Simulation summary

When GaCaNO (space group Pca21) is calculated with GGA-PBEsol, the theoretical band gap is 1.90 eV.

When Hf4CN2 (space group P1) (P1 configuration, 75% heteroatomic pairs) is calculated with HSE, the theoretical band gap is 0.00 eV.

When FeMnYSi2 (space group F222) (under an applied pressure of 6 GPa) is calculated with SOGGA, the theoretical band gap is 0.00 eV.

When TlSiTe3 (space group C2/m) is calculated with r²SCAN+D3(BJ), the theoretical band gap is 0.00 eV.

We ran MGGAC on W2O5 (tungsten(V) oxide) (space group C2/c) and found that its theoretical band gap is 0.00 eV.

When Au2CuAlTe4 (space group Fmm2) is calculated with r²SCAN, the theoretical band gap is 0.00 eV.

We ran LAK on Au3InBi (space group P3m1) (+2% biaxial strain in the (0001) plane) and found that its theoretical band gap is 0.00 eV.

We ran SG4 on In4Cu4Se7S (space group Imm2) (uniaxially strained by -2.4% along [010]) and found that its theoretical band gap is 0.00 eV.

When AlRu12Si3 (space group P4/mmm) (at the lattice parameters of Ni12AlSi3) is calculated with HSE, the theoretical band gap is 0.00 eV.

When post-aragonite strontium carbonate is calculated with RS-DDH, the theoretical band gap is 8.01 eV.

We ran GW (G₀W₀@r²SCAN) on Cd6S5Te (space group R3) and found that its theoretical band gap is 1.89 eV.

We ran DD-RSH-CAM on K2ZrBr5Cl (space group I4mm) and found that its theoretical band gap is 5.39 eV.

When CdGeTeO6 (space group P-31m) (biaxially strained by -1% in the (0001) plane) is calculated with HSE06+D3(BJ), the theoretical band gap is 0.00 eV.

When Zn4Cd2S5Te (space group P3) ((0001) biaxial strain, ε∥ = -4.5%, ε⊥ = 0) is calculated with LDA, the theoretical band gap is 1.78 eV.

When ordered Zr0.75Ti0.25O2 (space group P-43m) (under an applied pressure of 7.5 GPa) is calculated with r²SCAN+rVV10, the theoretical band gap is 3.94 eV.

We ran DD-r²SCANH on C7H9N (space group Fdd2) (under an applied pressure of 1 GPa) and found that its theoretical band gap is 6.97 eV.